Calculated properties

a mean-field microkinetic model on optB88-vdW//rev-vdW-DF2 (worse than guessing on published processes) run on thermal ALD Mo on Mo(110), pulse sequence Mo(CO)6 → HI → H2, doses: 10 Pa for 2 s then 100 Pa for 10 s then 100 Pa for 10 s, with 5 s purges (remark: this model missed its lab check; the model has no sink for the precursor's carbon, so any that stays limits growth; saturation is unsure, as dense layers rebuild the surface; unlimited, CVD-like growth from an endless supply of gas, with solid C favoured) finished: net GPC (Mo, 300 °C) = 2800 atoms/nm²
a mean-field microkinetic model on rev-vdW-DF2 (worse than guessing on published processes) run on thermal ALD of MoSi2 on Si-terminated hexagonal MoSi2(10-11) from Mo(N(CH3)2)4, then SiH2I2, doses: 10 Pa for 2 s then 100 Pa for 10 s, with 5 s purges (remark: this model missed its lab check; growth from the precursor alone may be false; the model has no sink for the precursor's carbon, so any that stays limits growth; saturation is unsure, as dense layers rebuild the surface; unlimited, CVD-like growth from an endless supply of gas, off the film's composition, with solid C favoured; the precursor alone deposits more if its residues can form a compound) finished: net GPC (Mo, 400 °C) = 4500 atoms/nm², net GPC (Si, 400 °C) = 78 atoms/nm²